First-principles data

crystal  space group  theory  remark  magnetic moment [μB/atom]
VNbZrB$_6$  P6mm, no. 183  GGA-PBE  -  0.00
CoMn$_2$O$_6$H  P2$_1$, no. 4  r2SCAN+rVV10  -  0.00
RhRuEuP$_2$  I$\bar{4}$m2, no. 119  r²SCAN  -  1.41
FeTi3N3  P4/mmm  r²SCAN  the magnetic order is undecided  0.16